DFT results

low-density amorphous InGaZnO4 (4.75 g/cm³), O atom (bonded to 1 In and 2 Ga; 2.93 Å from the defect) at an O vacancy holding one H (charge +1; as H on metal; the missing O was bonded to 1 In, 2 Ga and 1 Zn; nearest metals Ga at 1.9 Å, Ga at 2.2 Å, In at 2.3 Å, Zn at 2.5 Å and Ga at 3.0 Å) | HSE06 on r²SCAN geometries (remark: such values missed their lab check; a learned potential made the glass) | ¹⁷O C_Q 5.98 MHz
amorphous In-Ga-Zn-O (In:Ga:Zn = 2:1:2), O atom (bonded to 2 In and 2 Zn; 3.14 Å from the defect) at an O vacancy (charge 0; the missing O was bonded to 2 In and 2 Zn; nearest metals In at 2.0 Å, In at 2.2 Å, Zn at 2.6 Å, Zn at 3.1 Å and In at 3.7 Å) | r²SCAN (remark: such values missed their lab check; a learned potential made the glass; it may ionize in a larger cell) | ¹⁷O C_Q 2.19 MHz | asymmetry parameter η of the electric field gradient tensor 0.64
amorphous In-Ga-Zn-O (In:Ga:Zn = 2:1:1), O atom (bonded to 1 In, 1 Ga and 2 Zn; 3.07 Å from the defect) at interstitial H (charge -1; as H on metal; nearest metals Zn at 1.6 Å, Zn at 1.7 Å, In at 2.6 Å, Ga at 2.9 Å and Zn at 3.2 Å) | HSE06 on r²SCAN geometries (remark: such values missed their lab check; a learned potential made the glass; usually not the lowest form at this charge; includes a lasting rearrangement of the glass) | ¹⁷O C_Q 2.72 MHz
amorphous In-Ga-Zn-O (In:Ga:Zn = 3:2:1), O atom (bonded to 2 In and 1 Ga at 1.78 to 2.30 Å), quenched structure 2, no defects | LAK on r²SCAN geometries (remark: such values missed their lab check; a learned potential made the glass) | ¹⁷O C_Q 4.43 MHz
amorphous In-Ga-Zn oxide (In:Ga:Zn = 1:1:2), O atom (bonded to 2 Ga and 1 Zn at 1.84 to 2.00 Å) (the higher in coupling of 2 such), defect-free, quenched sample 5 | r²SCAN with semicore states (remark: such values missed their lab check; a learned potential made the glass) | ¹⁷O C_Q 5.61 MHz
amorphous In-Ga-Zn-O (In:Ga:Zn = 1:4:1), O atom (bonded to 2 Ga and 1 Zn; 3.03 Å from the defect) at interstitial H (charge +1; as a hydroxyl; nearest metals Ga at 2.4 Å, Ga at 2.6 Å, In at 2.6 Å, Ga at 2.8 Å and Ga at 2.9 Å) | r²SCAN (remark: such values missed their lab check; a learned potential made the glass; includes a lasting rearrangement of the glass; the sign means little, as η is near 1) | ¹⁷O C_Q 4.38 MHz | asymmetry parameter η of the electric field gradient tensor 0.93
amorphous In-Ga oxide (In:Ga = 1:1), O atom (bonded to 2 In and 1 Ga at 1.84 to 2.14 Å) (the higher in coupling of 2 such), defect-free, quenched sample 2 | LAK on r²SCAN geometries (remark: such values missed their lab check; a learned potential made the glass) | ¹⁷O C_Q 4.35 MHz
a-In-Zn-O (cation ratio In:Zn = 1:1), O atom (bonded to 2 In and 2 Zn; 3.79 Å from the defect) at interstitial H (charge -1; as H on metal; nearest metals Zn at 1.7 Å, Zn at 1.8 Å, In at 2.8 Å, Zn at 2.9 Å and Zn at 3.1 Å) | r²SCAN (remark: such values missed their lab check; a learned potential made the glass; usually not the lowest form at this charge) | ¹⁷O C_Q -3.23 MHz | asymmetry parameter η of the electric field gradient tensor 0.68
am-In2O3, O atom (bonded to 4 In at 2.09 to 2.35 Å), quenched structure 3, no defects | r²SCAN with semicore states (remark: such values missed their lab check; a learned potential made the glass) | ¹⁷O C_Q -3.66 MHz
amorphous In-Ga-Zn-O (In:Ga:Zn = 4:2:3), O atom (bonded to 3 In; 2.54 Å from the defect) at an O vacancy holding two H (charge +2; as one H on metal and a hydroxyl; the missing O was bonded to 4 In; nearest metals In at 2.1 Å, In at 2.3 Å, In at 2.6 Å, In at 2.6 Å and In at 3.3 Å) | LAK on r²SCAN geometries (remark: such values missed their lab check; a learned potential made the glass) | ¹⁷O C_Q 6.01 MHz
a-In-Ga-O (cation ratio In:Ga = 3:1), O atom (bonded to 4 In; 3.84 Å from the defect) at an O vacancy holding two H (charge +2; as one H on metal and a hydroxyl; the missing O was bonded to 3 In; nearest metals In at 1.8 Å, In at 2.2 Å, In at 2.3 Å, In at 3.7 Å and In at 3.7 Å) | LAK on r²SCAN geometries (remark: such values missed their lab check; a learned potential made the glass) | ¹⁷O C_Q 3.62 MHz
amorphous In-Ga-Zn oxide (In:Ga:Zn = 5:1:3), O atom (bonded to 2 In, 1 Ga and 1 Zn; 3.12 Å from the defect) at an O vacancy holding two H (charge 0; as two H on metals; the missing O was bonded to 3 In and 1 Zn; nearest metals In at 1.9 Å, In at 2.5 Å, In at 2.5 Å, Zn at 2.6 Å and In at 3.6 Å) | HSE06 on r²SCAN geometries (remark: such values missed their lab check; a learned potential made the glass; the sign means little, as η is near 1) | ¹⁷O C_Q 1.40 MHz
amorphous In-Ga-Zn-O (In:Ga:Zn = 1:3:2), O atom (bonded to 1 Ga and 2 Zn; 3.17 Å from the defect) at an O vacancy holding one H (charge -1; as H on metal; the missing O was bonded to 1 In, 1 Ga and 2 Zn; nearest metals Ga at 1.5 Å, Zn at 1.9 Å, Zn at 2.6 Å, In at 2.7 Å and Ga at 3.6 Å) | r²SCAN (remark: such values missed their lab check; a learned potential made the glass; it may ionize in a larger cell; metals trap two of the electrons, and in HSE06 such forms are almost never as stable as charge +1) | ¹⁷O C_Q 4.06 MHz | asymmetry parameter η of the electric field gradient tensor 0.43
amorphous In-Ga-Zn-O (In:Ga:Zn = 4:1:1), O atom (bonded to 3 In; 3.18 Å from the defect) at an O vacancy (charge +2; the missing O was bonded to 3 In and 1 Zn; nearest metals Zn at 2.1 Å, In at 2.4 Å, In at 2.7 Å, In at 2.8 Å and Ga at 3.2 Å) | r²SCAN (remark: such values missed their lab check; a learned potential made the glass; includes a lasting rearrangement of the glass) | ¹⁷O C_Q 5.96 MHz | asymmetry parameter η of the electric field gradient tensor 0.62
a-In-Zn-O (cation ratio In:Zn = 5:1), O atom (bonded to 4 In; 3.85 Å from the defect) at interstitial H (charge -1; as a hydroxyl; nearest metals In at 2.6 Å, In at 2.7 Å, In at 2.8 Å, In at 2.9 Å and In at 2.9 Å) | r²SCAN (remark: such values missed their lab check; a learned potential made the glass; it may ionize in a larger cell; metals trap two of the electrons, and in HSE06 such forms are almost never as stable as charge +1; includes a lasting rearrangement of the glass) | ¹⁷O C_Q 2.62 MHz | asymmetry parameter η of the electric field gradient tensor 0.60
amorphous Ga2O3, O atom (bonded to 3 Ga; 3.62 Å from the defect) (the lower in coupling of 2 such) at interstitial H (charge -1; as a hydroxyl; nearest metals Ga at 2.4 Å, Ga at 2.7 Å, Ga at 2.8 Å, Ga at 2.9 Å and Ga at 3.1 Å) | LAK on r²SCAN geometries (remark: such values missed their lab check; a learned potential made the glass; metals trap two of the electrons, and in HSE06 such forms are almost never as stable as charge +1) | ¹⁷O C_Q 3.76 MHz